crystal; symmetry; system; method; remark; result
(0001) face of beta-Si3N4 bearing 6.0 NH2 and 6.0 NH species per square nanometre; -; "C atom (in a molecule with no bond to the surface; bonded to 3 H and N; one of 4 alike) of intact adsorbed W(NtBu)2(NMe2)2, 0.67 nm⁻² coverage"; HSE06 ΔSCF on r2SCAN+rVV10 geometries; not checked against measurements; core-level C 1s binding-energy shift (relative to C bonded to 3 H and N in gaseous W(NtBu)2(NMe2)2) -0.91 eV
Ni at the Σ17 (410)[001] symmetric tilt grain boundary in fcc Cu; -; substituting for Cu, 1.26 solute atoms per nm²; LAK + Landauer transport; "the same calculation in r2SCAN missed its lab check on pure metals' clean boundaries; the solute hardly binds there; the solute's site lies off the boundary plane; may not be converged"; "specific resistance added to the clean boundary's 0.019 fΩ m²; specific resistance 0.152 fΩ m²; mean electron reflection probability 14.7 %; Landauer conductance per area 0.9653 ×10¹⁵ S/m²"
reaction Ru(dmpd)2* → Ru(CH3C(CH)CHC(CH2)CH3)(dmpd)* + H* on Ru(0001); -; dmpd: 2,4-dimethylpentadienyl; rev-vdW-DF2; -; "C-H distance in the transition state (breaking bond) 1.54 Å; magnitude of the transition state's imaginary frequency (rigid slab) 725 cm-1; net Bader charge on the adsorbate in the transition state -0.21 e; zero-point correction to the forward barrier -0.16 eV"
α-cristobalite SiO2(101) with 4.9 single silanols per nm²; -; "band of the rock of CH3 bonded to N (the 4th highest in wavenumber of 4 such; 3 modes per cell) at the reacting site after the step Hf-O-H* + SiH(NMe2)3 → Hf-O-SiH(NMe2)2* + HNMe2 (earlier: HfCl4 binds at O-H and loses Cl as HCl, then H2O replaces the grafted group's Cl with OH, releasing HCl (three times)), 1.6 nm² cell"; rev-vdW-DF2; "such values missed their lab check in r2SCAN+rVV10; the product may have lower forms"; harmonic wavenumber (intensity-weighted mean) 1069 cm-1
reaction in which peracetic acid oxidizes the Si–Ge bond of the SiGe model cluster Si(OH)3–Ge(GeH3)3 in water; -; reactants plus 3 explicit H2O, etchant conc. 1 M, multistep oxidative route; LC-ωPBE-D3(BJ)/SMD//B3LYP-D4; "this method missed its lab check; ωB97M-V's barriers for Ge and SiGe are far above those from measured etch rates"; "Gibbs energy barrier at 25 °C (largest rise from the reactants or any minimum reached first) 85.9 kJ/mol; log10 of the Eyring rate per bond in s⁻¹ (25 °C, 1 mol/L of etchant) -2.3"
single Al adatom on diamond(111):H with every top C atom bearing one H; -; -; r2SCAN+rVV10; -; "distance to the nearest H atom (at its lowest site) 2.44 Å; height above the clean surface's outermost atom (at its lowest site) 2.36 Å; Bader charge (at its lowest site) 0.03 e; magnitude of its Hirshfeld spin moment (at its lowest site) 0.85 μB"
non-crystalline In-Zn oxide of metal composition In:Zn = 5:1; -; "O atom (bonded to 3 In and 1 Zn; 2.76 Å from the defect) at interstitial H (charge +1; as a hydroxyl; nearest metals Zn at 2.4 Å, In at 2.6 Å, In at 2.7 Å, In at 2.8 Å and Zn at 2.8 Å)"; HSE06 on r2SCAN geometries; "such values missed their lab check; a learned potential made the glass"; quadrupole coupling C_Q of ¹⁷O 3.24 MHz
(001) facet of monoclinic-phase ZrO2, fluorinated to 7.5 bridging F per nm²; -; "Si atom (in C3H9Si; bonded to 3 C, and to O of the surface) of reacted SiMe3Cl (split into C3H9Si (on O) and Cl (on Zr)), 0.93 nm⁻² coverage"; r2SCAN on r2SCAN+rVV10 geometries; other products may be lower; "Bader charge of Si (ground state) 2.88 e; Bader charge of Si (with the core hole, counting its charge) 2.10 e; adsorbate's gain of Bader electrons with the core hole (which overstates the charge transfer) 0.25"
loss of one F atom from adsorbed PF3 to the Rh(100) surface, leaving PF2* and F*; -; -; optB88-vdW//rev-vdW-DF2; not checked against measurements; reaction energy (each species adsorbed separately) 0.11 eV
B transport along the symmetric Σ13 (510)[001] tilt grain boundary in bcc Mo; -; -; RPBE; the same calculation in r2SCAN missed its lab check; "activation energy including any defect formation (along [001]) 2.60 eV; activation energy including any defect formation (along [1-50]) 3.50 eV; activation energy in the easiest direction minus the bulk's 1.40 eV; activation energy in the easiest direction minus the bulk's, plus the segregation energy -2.23 eV"
bilayer of H-WSTe (S-W-Te from the bottom) in AbA CaC stacking; -; stacking written from the bottom layer up, anion sites capitalized; rev-vdW-DF2; "not checked against measurements; rough, as the gap is nearly or fully closed; sensitive to the choice of valence shells"; "energy relative to AbA BcB stacking 17.85 meV per unit cell; interlayer spacing between the facing atomic planes 3.300 Å"
cubic SrTiO3 (Pm-3m) doped with Cl on 2.08% of the O sites (1.0×10²¹ cm⁻³); -; non-SOC calculation, ordered array of neutral impurities, host at its undoped r2SCAN lattice constants; HSE06 on r2SCAN geometries; "not checked against measurements; forms that distort the whole host were lower"; Fermi level above the conduction band edge 0.181 eV
GeO2 with an amorphous structure; -; one triplet O2 molecule, at one cell's bottleneck, in a ring of 7 Ge and 7 O atoms, centred 2.24 Å from the nearest atom of the undisturbed glass, closest contact O to O 2.53 Å; r2SCAN on r2SCAN+rVV10 geometries; "not checked against measurements; a learned potential made the glass; the search can miss sites where the gas takes an electron or reacts"; "barrier to permeation (highest point of the easiest path through the glass, relative to the free gas) 0.66 eV; barrier to diffusion (highest point of the easiest path through the glass, relative to the lowest site) 0.75 eV"
amorphous Ga2O3; -; Ga atom (bonded to 4 O at 1.81 to 1.86 Å), defect-free, quenched sample 8; r2SCAN; "such values missed their lab check; a learned potential made the glass"; "quadrupole coupling C_Q of ⁷¹Ga -14.4 MHz; field-gradient asymmetry η 0.26"
indium gallium zinc oxide; R3m, no. 160; Mg in an interstitial position, ordered host, 1×10²⁰ defects per cm³ in charge state +2, excluding free-carrier scattering; PBEsol (partly with r2SCAN force constants) + T-matrix and Boltzmann transport; "the same calculation in r2SCAN missed its lab check on dopants that give free carriers; the defect's scattering is probably a little low; the real, disordered material conducts heat much less well"; "mean phonon-defect scattering rate from the force-constant change alone (0.5 THz) 0.035 ns⁻¹; mean phonon-defect scattering rate from the force-constant change alone (1 THz) 0.55 ns⁻¹; mean phonon-defect scattering rate from the force-constant change alone (1.5 THz) 3.5 ns⁻¹"
monoclinic hafnium oxide; -; substitutional F impurity at the O site neighboring a substitutional Nb impurity at the Hf site, charge -1, spin 1/2, on the O site with 3 Hf at a mean 2.08 Å, about C1 symmetry, nucleus: F with 2 Hf at 2.09 to 2.22 Å and 1 Nb at 2.24 Å, part of the defect, 2.24 Å from the atom with the most spin; HSE06; "this charge is never the stable one; in a test radical the isotropic part was over 25% off the all-electron value"; "isotropic ¹⁹F hyperfine coupling a -33.5 MHz; axial ¹⁹F hyperfine coupling b (A∥ = a + 2b) -10.1 MHz"
orthorhombic Hf0.5Zr0.5O2(100) on amorphous SiO2; -; "Zr atom (bonded to 6 O at 2.02 to 2.52 Å and 1 F at 2.12 Å; bonded to the added F; 1.4 Å into the orthorhombic Hf0.5Zr0.5O2 from the interface) at an O vacancy with added F (charge +1; 0.4 Å into the orthorhombic Hf0.5Zr0.5O2 from the interface) in a stack"; HSE06 ΔSCF; "atoms' shifts narrowly missed their lab check; one small model of the interface; the alloy is an ordered stand-in"; core-level Zr 3d binding-energy shift (relative to the same atom without the defect) 0.47 eV
otherwise clean silicon (001) surface with (2×1) terraces separated by rebonded SB steps; -; "reaction GeH3* → GeH2* + H* (decomposition of an adsorbed fragment; the group's H moves to a surface Si atom that is two bonds from its site, and its Ge atom bonds to a surface Si atom that is bonded to its site) at two neighbouring rebonded atoms at a step's foot (Si-GeH3 and Si-H), 4.73 nm² slab cell"; r2SCAN+rVV10; "this method missed its lab check on barriers; a bare dimer is flat rather than buckled in some state; a spin crossing wasn't calculated; its electronic state is in doubt; the steps were kept buckled, though a level form with spins is lower in some methods"; "activation barrier 0.57 eV; reverse barrier 1.39 eV"
wurtzite Al0.86B0.14N(0001) sandwiched between short-circuited Ru(0001) electrodes; -; d = 8 cation planes, chain-ordered alloy, hcp Ru electrode strained to the film, single polar domain, plane numbering starting from the interface P points away from; r2SCAN+rVV10; "not checked against measurements; an interface reacted"; "density of states at the Fermi level in cation plane 7 0.0050 per eV per cation; density of states at the Fermi level in cation plane 8 0.019 per eV per cation"
germanium; Fd-3m, no. 227; ordered C-for-Ge substitution (1 per 16 Ge sites), Ge15C (F-43m), uncharged cell, stretched in the [111] direction with all other strains free to relax; r2SCAN; -; "strain energy (at 1% tensile strain) 1.0 meV/atom; strain energy (at 2.5% tensile strain) 6.0 meV/atom; strain energy (at 5% tensile strain) 23.4 meV/atom; strain energy (at 7.5% tensile strain) 50.4 meV/atom; strain energy (at 10% tensile strain) 84.3 meV/atom; strain energy (at 12.5% tensile strain) 121.3 meV/atom"
aqueous conversion of [Pt(C3H3O4)(H2O)3]⁺ (square planar, singlet, ligand bound by 1 carboxyl O, protonated at carboxyl O) to [Pt(C3H3O4)(H2O)2]⁺ (square planar, singlet, ligand bound by 2 carboxyl O, protonated at carboxyl O); -; "balanced by liquid water; ligand, in any protonation state: malonate"; PBE0-D3(BJ)/SMD//B3LYP-D4 with no outer waters; not checked against measurements; standard Gibbs energy change at 25 °C 2.8 kJ/mol
a regular Hf-O bond near the interface of HfO2/nitrided SiO2 on Si(001); -; 1.1 Å into the amorphous SiO2 from interface 2, the first interface of SiO2 with HfO2, total charge 0, reaction: Hf-O + HF → Hf-F + H-O; r2SCAN + harmonic transition-state theory; "one path at one site in one model; may include a change elsewhere in the stack; no saddle lies above both ends; only H's modes are counted, with one too many at the saddle; no tunnelling; not checked against measurements"; "kinetic isotope effect on the forward rate, hydrogen over deuterium (at 125 °C) 0.8; kinetic isotope effect on the forward rate, hydrogen over deuterium (at 400 °C) 0.9"
non-crystalline Ga-Zn oxide of metal composition Ga:Zn = 1:5; -; O atom (bonded to 1 Ga and 2 Zn at 1.80 to 1.91 Å), sample 3, generated by quenching, no defect introduced; HSE06 on r2SCAN geometries; "such values missed their lab check; a learned potential made the glass; the sign means little, as η is near 1"; quadrupole coupling C_Q of ¹⁷O -4.65 MHz
single Co adatom at an A step (with a square microfacet) of Au(111); -; -; transition-state theory on r2SCAN+rVV10; this method missed its lab check on barriers; "rate per path of hopping along the step's foot (25 °C) 190 s⁻¹; rate per path of hopping along the step's foot (100 °C) 23000 s⁻¹; rate per path of hopping along the step's foot (250 °C) 5.5e+06 s⁻¹; rate per path of hopping along the step's foot (400 °C) 1.2e+08 s⁻¹"
non-crystalline In-Ga oxide of metal composition In:Ga = 1:2; -; "Ga atom (with a share of the trapped electrons; neighbours O at 1.86, 1.93 and 2.01 Å; nearest metal Ga at 2.59 Å; 2.78 Å from the defect) at interstitial H (charge -1; as a hydroxyl; nearest metals Ga at 2.5 Å, In at 2.7 Å, Ga at 2.8 Å, Ga at 3.0 Å and In at 3.1 Å)"; LAK on r2SCAN geometries; "such values missed their lab check; a learned potential made the glass; metals trap two of the electrons, and in HSE06 such forms are almost never as stable as charge +1; the sign means little, as η is near 1"; "quadrupole coupling C_Q of ⁷¹Ga 25.8 MHz; field-gradient asymmetry η 0.96"
amorphous indium gallium zinc oxide with an atomic ratio of In:Ga:Zn = 1:3:6; -; "O atom (neighbours Zn at 1.87 Å (which has 4 O), Zn at 1.90 Å (4 O), Zn at 1.93 Å (4 O); 2.41 Å from the defect) at an O vacancy holding one H (charge +1; as H on metal; the missing O was bonded to 1 Ga and 3 Zn; nearest metals Zn at 1.7 Å, Zn at 2.1 Å, Ga at 2.7 Å, Zn at 2.7 Å and Ga at 3.5 Å)"; LAK ΔSCF on r2SCAN geometries; "not checked against measurements; a learned potential made the glass; without the cell's charged background, about 0.2 eV higher per unit of positive charge"; core-level O 1s binding-energy shift (relative to its element's mean in the defect-free film) -0.24 eV
the aqueous cleavage of the Si-O bond of SiF3-OZr(OH)3 (a cluster model of a silicate of Zr) by HF with H3O⁺; -; 3 further explicit waters, etchant at 1 mol/L, its parts already together, associative path; ωB97M-V/SMD//B3LYP-D4; "this method missed its lab check; includes the metal's uptake of water; the metal may hold too few waters; forms with a further bridge, which can be much lower, were left out"; "Gibbs energy of the reactant complex relative to the separated reactants (25 °C) -69.6 kJ/mol; Gibbs energy of the first transition state relative to the separated reactants (Si-F forms and H transfer, 25 °C) -57.7 kJ/mol; Gibbs energy of the first intermediate relative to the separated reactants (adduct, 25 °C) -88.4 kJ/mol; Gibbs energy of the second transition state relative to the separated reactants (H transfer, 25 °C) -57.7 kJ/mol; Gibbs energy of the second intermediate relative to the separated reactants (adduct, 25 °C) -70.6 kJ/mol; Gibbs energy of the third transition state relative to the separated reactants (Si-O forms, 25 °C) -59.3 kJ/mol"
zinc-blende-type GaN alloyed with Zn and Ge at cation fractions of 25% and 25%, respectively; -; no applied stress, one SQS realization with cell contents Ga24Zn12Ge12N48; LDA; not checked against measurements; lattice constant a 4.461 Å
dinickel silicide; Pnma, no. 62; Ir impurity, rich limits from the elemental reference phases or the onset of spontaneous vacancy formation, neglecting secondary compound phases; r2SCAN; this method missed its lab check; "equilibrium activation energy of diffusion by Ni vacancies, from its most stable site (Ni-rich) 2.42 eV; equilibrium activation energy of diffusion by Ni vacancies, from its most stable site (Si-rich) 1.63 eV"
zircon-type ZrSiO4; -; substitutional La impurity at the Zr site neighboring a substitutional La impurity at the Zr site, charge -1, spin 1/2, about Cs symmetry, nucleus: O with 1 Si at 1.62 Å and 2 La at 2.39 to 2.41 Å, with the most spin; DD-PBE0 on HSE06 geometries; -; "isotropic ¹⁷O hyperfine coupling a -27.5 MHz; axial ¹⁷O hyperfine coupling b (A∥ = a + 2b) -72.6 MHz; quadrupole coupling eQVzz/h of ¹⁷O -8.23 MHz; net spin on the atom (in its Voronoi cell) 0.452 electrons"
V_In–H complex near the a-HfO2/a-In2O3 interface; -; depth in a-In2O3 = 0.8 Å, relative to interface 1; HSE06; "one site in one model; the glass itself may hold the carrier; includes a wider rearrangement of the stack; involves a charge at which the stack's own anions bond to each other; this method missed its lab check"; transition level above valence band of amorphous In2O3 (+3/+2) 0.83 eV
PF3* on tetragonal MoSi2(110) (Mo/Si termination); -; -; rev-vdW-DF2; -; "zero-point energy change on adsorption 0.05 eV; net Bader charge on the adsorbate -0.25 e; work function change on adsorption (one adsorbate per 1.25 nm²) 0.35 eV; highest harmonic wavenumber of the adsorbate 786 cm-1"